DFT results

amorphous InGaZnO_x (In/Ga/Zn molar ratio 2/1/3), O atom (neighbours Ga at 1.90 Å (which has 5 O), In at 2.04 Å (5 O), In at 2.15 Å (6 O), Zn at 2.36 Å (4 O); 2.34 Å from the defect) at interstitial H (charge -1; as H on metal; nearest metals Zn at 1.6 Å, Zn at 1.7 Å, In at 2.9 Å, In at 3.1 Å and Zn at 3.3 Å) by HSE06 on r2SCAN geometries (remark: such values missed their lab check; a learned potential made the glass; usually not the lowest form at this charge; the sign means little, as η is near 1) => quadrupole coupling C_Q of ¹⁷O -4.24 MHz, field-gradient asymmetry η 0.98
amorphous gallium zinc oxide with an atomic Ga:Zn ratio of 5:1, O atom (bonded to 2 Ga and 1 Zn at 1.84 to 2.11 Å), sample 2, generated by quenching, no defect introduced by r2SCAN (remark: such values missed their lab check; a learned potential made the glass) => quadrupole coupling C_Q of ¹⁷O 5.04 MHz, field-gradient asymmetry η 0.48
amorphous InGaZnO_x (In/Ga/Zn molar ratio 2/1/2), O atom (bonded to 4 Zn at 1.87 to 2.15 Å), sample 2, generated by quenching, no defect introduced by HSE06 on r2SCAN geometries (remark: such values missed their lab check; a learned potential made the glass) => quadrupole coupling C_Q of ¹⁷O -2.06 MHz
amorphous In-Ga-Zn oxide (In:Ga:Zn = 5:1:6), O atom (bonded to 2 In and 1 Ga; 3.99 Å from the defect) at an O vacancy (charge +2; the missing O was bonded to 4 In; nearest metals In at 1.7 Å, In at 2.1 Å, In at 2.3 Å, In at 2.5 Å and Zn at 3.2 Å) by LAK on r2SCAN geometries (remark: such values missed their lab check; a learned potential made the glass; includes a lasting rearrangement of the glass) => quadrupole coupling C_Q of ¹⁷O 3.42 MHz
amorphous InGaZnO4, O atom (bonded to 2 In, 1 Ga and 1 Zn; 3.32 Å from the defect) at interstitial H (charge -1; as a hydroxyl; nearest metals Zn at 2.6 Å, Zn at 2.7 Å, In at 2.7 Å, In at 2.9 Å and Zn at 3.4 Å) by LAK on r2SCAN geometries (remark: such values missed their lab check; a learned potential made the glass; it may ionize in a larger cell; metals trap two of the electrons, and in HSE06 such forms are almost never as stable as charge +1) => quadrupole coupling C_Q of ¹⁷O 1.37 MHz
glassy In2O3, O atom (bonded to 4 In; 3.77 Å from the defect) at interstitial H (charge +1; as a hydroxyl; nearest metals In at 2.6 Å, In at 2.6 Å, In at 2.8 Å, In at 2.8 Å and In at 3.5 Å) by HSE06 on r2SCAN geometries (remark: such values missed their lab check; a learned potential made the glass) => quadrupole coupling C_Q of ¹⁷O 2.50 MHz
amorphous InGaZnO_x (In/Ga/Zn molar ratio 2/2/1), O atom (bonded to 3 In at 2.04 to 2.11 Å), sample 4, generated by quenching, no defect introduced by r2SCAN (remark: such values missed their lab check; a learned potential made the glass) => quadrupole coupling C_Q of ¹⁷O 3.25 MHz, field-gradient asymmetry η 0.79
amorphous In-Ga-Zn oxide (In:Ga:Zn = 1:4:1), O atom (neighbours Ga at 1.86 Å (which has 3 O), Ga at 1.87 Å (4 O), In at 2.33 Å (5 O), In at 2.47 Å (6 O); 2.11 Å from the defect) at an O vacancy holding one H (charge +1; as H on metal; the missing O was bonded to 1 In and 2 Ga; nearest metals Ga at 1.7 Å, Ga at 1.9 Å, In at 2.2 Å, Ga at 3.4 Å and In at 3.4 Å) by LAK on r2SCAN geometries (remark: such values missed their lab check; a learned potential made the glass) => quadrupole coupling C_Q of ¹⁷O -3.54 MHz, field-gradient asymmetry η 0.36
amorphous gallium zinc oxide with an atomic Ga:Zn ratio of 1:1, O atom (bonded to 1 Ga and 3 Zn at 1.83 to 2.20 Å), sample 2, generated by quenching, no defect introduced by r2SCAN with semicore states (remark: such values missed their lab check; a learned potential made the glass) => quadrupole coupling C_Q of ¹⁷O -1.41 MHz
amorphous indium gallium oxide with an atomic In:Ga ratio of 3:1, O atom (bonded to 3 In; 3.92 Å from the defect) at interstitial H (charge +1; as a hydroxyl; nearest metals In at 2.4 Å, Ga at 2.7 Å, In at 2.7 Å, In at 2.8 Å and In at 2.9 Å) by HSE06 on r2SCAN geometries (remark: such values missed their lab check; a learned potential made the glass) => quadrupole coupling C_Q of ¹⁷O 4.30 MHz
amorphous InGaZnO_x (In/Ga/Zn molar ratio 1/1/2), O atom (bonded to 4 Zn; 3.32 Å from the defect) at interstitial H (charge -1; as a hydroxyl; nearest metals Ga at 2.3 Å, Zn at 2.4 Å, Zn at 2.5 Å, Zn at 2.5 Å and In at 3.1 Å) by r2SCAN (remark: such values missed their lab check; a learned potential made the glass; it may ionize in a larger cell; metals trap two of the electrons, and in HSE06 such forms are almost never as stable as charge +1; the sign means little, as η is near 1) => quadrupole coupling C_Q of ¹⁷O 2.23 MHz, field-gradient asymmetry η 0.93
amorphous InGaZnO_x (In/Ga/Zn molar ratio 10/1/1), O atom (bonded to 3 In; 2.93 Å from the defect) at an O vacancy holding one H (charge +1; as H on metal; the missing O was bonded to 3 In; nearest metals In at 1.8 Å, In at 2.2 Å, In at 2.3 Å, In at 3.2 Å and In at 3.6 Å) by r2SCAN (remark: such values missed their lab check; a learned potential made the glass) => quadrupole coupling C_Q of ¹⁷O 5.84 MHz, field-gradient asymmetry η 0.36
amorphous InGaZnO_x (In/Ga/Zn molar ratio 1/3/2), O atom (neighbours Zn at 1.90 Å (which has 3 O), Ga at 2.02 Å (5 O), Ga at 2.13 Å (5 O), In at 2.19 Å (6 O); 3.63 Å from the defect) at interstitial H (charge -1; as H on metal; nearest metals Ga at 1.6 Å, Ga at 2.4 Å, Zn at 2.4 Å, Ga at 2.8 Å and Zn at 2.9 Å) by LAK on r2SCAN geometries (remark: such values missed their lab check; a learned potential made the glass; usually not the lowest form at this charge; includes a lasting rearrangement of the glass; the sign means little, as η is near 1) => quadrupole coupling C_Q of ¹⁷O -1.78 MHz, field-gradient asymmetry η 0.92
amorphous In-Ga-Zn oxide (In:Ga:Zn = 1:1:4), O atom (bonded to 2 In, 1 Ga and 1 Zn at 1.89 to 2.37 Å), defect-free, quenched sample 3 by r2SCAN with semicore states (remark: such values missed their lab check; a learned potential made the glass) => quadrupole coupling C_Q of ¹⁷O -1.61 MHz
amorphous InGaZnO_x (In/Ga/Zn molar ratio 1/2/1), O atom (bonded to 2 In and 1 Ga; 2.63 Å from the defect) at interstitial H (charge -1; as H on metal; nearest metals Zn at 1.6 Å, In at 1.9 Å, Ga at 2.8 Å, In at 2.9 Å and In at 2.9 Å) by r2SCAN (remark: such values missed their lab check; a learned potential made the glass; usually not the lowest form at this charge) => quadrupole coupling C_Q of ¹⁷O 3.66 MHz, field-gradient asymmetry η 0.44
amorphous indium zinc oxide with an atomic In:Zn ratio of 1:1, O atom (bonded to 3 In and 1 Zn; 2.83 Å from the defect) at an O vacancy holding one H (charge +1; as H on metal; the missing O was bonded to 4 In; nearest metals In at 2.1 Å, In at 2.1 Å, In at 2.4 Å, In at 2.5 Å and In at 3.6 Å) by HSE06 on r2SCAN geometries (remark: such values missed their lab check; a learned potential made the glass) => quadrupole coupling C_Q of ¹⁷O 2.10 MHz
amorphous indium gallium oxide with an atomic In:Ga ratio of 1:5, O atom (bonded to 3 Ga; 2.75 Å from the defect) at interstitial H (charge -1; as H on metal; nearest metals Ga at 1.6 Å, Ga at 2.6 Å, Ga at 3.1 Å, Ga at 3.2 Å and Ga at 3.3 Å) by LAK on r2SCAN geometries (remark: such values missed their lab check; a learned potential made the glass; usually not the lowest form at this charge) => quadrupole coupling C_Q of ¹⁷O 5.67 MHz
amorphous In-Zn oxide (In:Zn = 1:2), O atom (bonded to 2 In and 2 Zn; 2.57 Å from the defect) at an O vacancy holding one H (charge +1; as H on metal; the missing O was bonded to 1 In and 2 Zn; nearest metals Zn at 1.9 Å, In at 2.0 Å, Zn at 2.0 Å, In at 3.2 Å and Zn at 3.3 Å) by LAK on r2SCAN geometries (remark: such values missed their lab check; a learned potential made the glass) => quadrupole coupling C_Q of ¹⁷O 2.05 MHz
amorphous InGaZnO_x (In/Ga/Zn molar ratio 3/1/2), O atom (bonded to 3 In; to 3 In and 1 Ga without the defect; 2.21 Å from the defect) at an O vacancy (charge +2; the missing O was bonded to 4 In; nearest metals In at 2.0 Å, In at 2.3 Å, In at 2.4 Å, In at 2.4 Å and Ga at 3.3 Å) by r2SCAN (remark: such values missed their lab check; a learned potential made the glass; includes a lasting rearrangement of the glass) => quadrupole coupling C_Q of ¹⁷O 4.34 MHz, field-gradient asymmetry η 0.39
amorphous InGaZnO_x (In/Ga/Zn molar ratio 4/2/3), O atom (bonded to 2 In, 1 Ga and 1 Zn at 1.89 to 2.32 Å), sample 2, generated by quenching, no defect introduced by HSE06 on r2SCAN geometries (remark: such values missed their lab check; a learned potential made the glass) => quadrupole coupling C_Q of ¹⁷O -3.63 MHz
amorphous InGaZnO_x (In/Ga/Zn molar ratio 1/3/6), O atom (bonded to 2 Ga and 1 Zn at 1.82 to 2.06 Å), sample 3, generated by quenching, no defect introduced by LAK on r2SCAN geometries (remark: such values missed their lab check; a learned potential made the glass) => quadrupole coupling C_Q of ¹⁷O 4.26 MHz
amorphous In-Ga-Zn oxide (In:Ga:Zn = 2:1:1), O atom (bonded to 1 In and 2 Ga; 1.80 Å from the defect) at interstitial H (charge +1; as a hydroxyl; nearest metals In at 2.6 Å, Ga at 2.6 Å, In at 2.6 Å, Ga at 2.6 Å and In at 2.9 Å) by HSE06 on r2SCAN geometries (remark: such values missed their lab check; a learned potential made the glass; includes a lasting rearrangement of the glass) => quadrupole coupling C_Q of ¹⁷O 4.60 MHz
amorphous InGaZnO_x (In/Ga/Zn molar ratio 4/1/1), O atom (bonded to 3 In and 1 Ga at 1.93 to 2.20 Å), sample 3, generated by quenching, no defect introduced by r2SCAN with semicore states (remark: such values missed their lab check; a learned potential made the glass) => quadrupole coupling C_Q of ¹⁷O 3.10 MHz
amorphous In-Ga-Zn oxide (In:Ga:Zn = 5:1:3), O atom (bonded to 3 In; 3.85 Å from the defect) at an O vacancy (charge +2; the missing O was bonded to 3 In; nearest metals In at 2.3 Å, In at 2.6 Å, In at 2.6 Å, Zn at 2.9 Å and In at 2.9 Å) by HSE06 on r2SCAN geometries (remark: such values missed their lab check; a learned potential made the glass) => quadrupole coupling C_Q of ¹⁷O 6.78 MHz